At the DFT (r2SCAN) level, MgPd3Al9 (C2/m) shows a L* of 86, an a* (CIELAB colour) of 0.00, a b* coordinate in CIELAB colour space of -1 and a C*ab of 1.

At the DFT (r2SCAN) level, Y5AgS4 (C2/m) shows a L* of 79, an a* (CIELAB colour) of 0.00, a b* coordinate in CIELAB colour space of 14 and a C*ab of 14.

According to DFT (r2SCAN), Sr2IrSi3 (Fmmm) has a L* of 70, an a* (CIELAB colour) of 12, a b* coordinate in CIELAB colour space of 6 and a C*ab of 13.

At the DFT (r2SCAN) level, Y6AuSe3S2 (C2/m) shows a L* of 73, an a* (CIELAB colour) of 2, a b* coordinate in CIELAB colour space of 20 and a C*ab of 20.

According to DFT (r2SCAN), antiperovskite Tb3AlC has a L* of 74, an a* (CIELAB colour) of 5, a b* coordinate in CIELAB colour space of -8 and a C*ab of 9.

According to r2SCAN+rVV10, AsP (P3m1) has a L* of 65, an a* (CIELAB colour) of 1, a b* coordinate in CIELAB colour space of -2 and a C*ab of 3.

At the DFT (r2SCAN) level, B20 MnSi shows a L* of 75, an a* (CIELAB colour) of -3, a b* coordinate in CIELAB colour space of 2 and a C*ab of 3.

At the DFT (r2SCAN) level, Mg5Au2Ge (Pbam) shows a L* of 86, an a* (CIELAB colour) of 1, a b* coordinate in CIELAB colour space of 0.00 and a C*ab of 1.

At the DFT (r2SCAN) level, Sr3Au4Al7 (C2/m) shows a L* of 84, an a* (CIELAB colour) of -2, a b* coordinate in CIELAB colour space of 3 and a C*ab of 4.

At the DFT (r2SCAN) level, Pd3CuAu (C2/c) shows a L* of 83, an a* (CIELAB colour) of 1, a b* coordinate in CIELAB colour space of 6 and a C*ab of 6.

According to DFT (r2SCAN), NiZn2Al (Pmmn) has a L* of 80, an a* (CIELAB colour) of -2, a b* coordinate in CIELAB colour space of -4 and a C*ab of 4.

According to r2SCAN+rVV10, TaSe5 (Cmcm) has a L* of 67, an a* (CIELAB colour) of 2, a b* coordinate in CIELAB colour space of 8 and a C*ab of 8.

According to DFT (r2SCAN), Sc2AgSn3 (C2/c) has a L* of 82, an a* (CIELAB colour) of -1, a b* coordinate in CIELAB colour space of 2 and a C*ab of 2.

According to DFT (r2SCAN), ScMgZn4 (P6/mmm) has a L* of 76, an a* (CIELAB colour) of 5, a b* coordinate in CIELAB colour space of -3 and a C*ab of 6.

According to DFT (r2SCAN), NbV5Mo6 (Immm) has a L* of 82, an a* (CIELAB colour) of -2, a b* coordinate in CIELAB colour space of 3 and a C*ab of 3.

At the r2SCAN+rVV10 level, Ba4ZnIn (P4/mmm) shows a L* of 78, an a* (CIELAB colour) of 0.00, a b* coordinate in CIELAB colour space of 10 and a C*ab of 10.

At the DFT (r2SCAN) level, CaPt2GaAl (I-4m2) shows a L* of 87, an a* (CIELAB colour) of -6, a b* coordinate in CIELAB colour space of 20 and a C*ab of 20.

At the DFT (r2SCAN) level, Sc2HfNi4Ge4 (Immm) shows a L* of 76, an a* (CIELAB colour) of -2, a b* coordinate in CIELAB colour space of 4 and a C*ab of 4.

At the r2SCAN+rVV10 level, Ba3Pd4Bi4 (Pmmm) shows a L* of 71, an a* (CIELAB colour) of -2, a b* coordinate in CIELAB colour space of 1 and a C*ab of 2.

At the DFT (r2SCAN) level, ZrRh3Si2 (C2/m) shows a L* of 78, an a* (CIELAB colour) of -1, a b* coordinate in CIELAB colour space of 4 and a C*ab of 4.

At the DFT (r2SCAN) level, Y3NiIr2In3 (P-62m) shows a L* of 78, an a* (CIELAB colour) of -2, a b* coordinate in CIELAB colour space of 2 and a C*ab of 3.

According to DFT (r2SCAN), LaHfTaN3 (P21/m) has a L* of 65, an a* (CIELAB colour) of 1, a b* coordinate in CIELAB colour space of 0.00 and a C*ab of 1.

At the DFT (r2SCAN) level, Sr4Pd (Pm-3m) shows a L* of 83, an a* (CIELAB colour) of 4, a b* coordinate in CIELAB colour space of 15 and a C*ab of 15.

According to DFT (r2SCAN), Pd4AgAu (Cmmm) has a L* of 83, an a* (CIELAB colour) of 0.00, a b* coordinate in CIELAB colour space of 6 and a C*ab of 6.

At the DFT (r2SCAN) level, SmCo2Ge2 (I4/mmm) shows a L* of 72, an a* (CIELAB colour) of -1, a b* coordinate in CIELAB colour space of 2 and a C*ab of 2.

According to DFT (r2SCAN), Ba8PdPt2In (P2/m) has a L* of 79, an a* (CIELAB colour) of -6, a b* coordinate in CIELAB colour space of 32 and a C*ab of 32.

At the DFT (r2SCAN) level, Mg7Ag5In (Imm2) shows a L* of 94, an a* (CIELAB colour) of -1, a b* coordinate in CIELAB colour space of 2 and a C*ab of 2.

At the DFT (r2SCAN) level, Ti4VMn5 (P4/mmm) shows a L* of 74, an a* (CIELAB colour) of 1, a b* coordinate in CIELAB colour space of -2 and a C*ab of 2.

At the DFT (r2SCAN) level, TiPtAuAl (F-43m) shows a L* of 71, an a* (CIELAB colour) of -1, a b* coordinate in CIELAB colour space of 0.00 and a C*ab of 1.

According to DFT (r2SCAN), Y3ZnGa2 (P-3m1) has a L* of 81, an a* (CIELAB colour) of 1, a b* coordinate in CIELAB colour space of -1 and a C*ab of 2.

According to DFT (r2SCAN), Ba2SrCaPd (P4/mmm) has a L* of 79, an a* (CIELAB colour) of 1, a b* coordinate in CIELAB colour space of 21 and a C*ab of 21.

According to DFT (r2SCAN), Ca4Al3Ge (Pmm2) has a L* of 75, an a* (CIELAB colour) of 7, a b* coordinate in CIELAB colour space of 5 and a C*ab of 9.